Formula & Symmetry & Case & Method & Remark & Result \\
\hline
(110) tetragonal Ta$_{5}$Mo$_{3}$ surface & P4/mmm, No. 123 & 9.1 Å film & HSE06 & - & electronic density of states near the Fermi level (within about 0.2 eV) 0.573 states/eV per atom \\
(11$\bar{2}$0) hexagonal CrMo$_{2}$CN$_{2}$ surface & P$\bar{6}$m2, No. 187 & 8.5 Å film & mBEEF & - & electronic density of states near the Fermi level (within about 0.2 eV) 0.470 states/eV per atom \\
trigonal MnSeTe & P3m1, No. 156 & 2D sheet, 1 layer & LDA & - & electronic density of states near the Fermi level (within about 0.2 eV) 0.634 states/eV per atom; spin polarization around the Fermi energy -49.91 %; maximum spin magnetic moment on a single atom 2.314 μB; spin-orbit-induced magnetic anisotropy energy (positive for an easy axis) -0.009 meV/atom; magnetocrystalline anisotropy constant times film thickness, K·t (positive for an easy axis) -0.042 mJ/m²; orbital moment of the most magnetic element 0.045 μB \\
Nb$_{2}$Au & - & (100) thin film, about 8 Å thick, with W for the outermost Nb & TM & doubtful: the average over energy may be far from the value at the Fermi level itself, and can even change the other way & electronic density of states near the Fermi level (within about 0.2 eV) 0.810 states/eV per atom \\